Simulation summary

r2SCAN+U gives MnO (space group Iba2) a calculated minimum vertical gap between the valence and conduction bands of 1.15 eV.

GGA-PBE predicts that Eu2RhSi (space group Amm2) has an atomic volume of 24.8 Å3/atom.

GGA-PBE gives NaAuS (space group Fddd) a ΔEf of -0.69 eV atom⁻¹.

r²SCAN predicts that Rb4MoO4(O2) (space group C2) has a ΔEf of -1.80 eV atom⁻¹.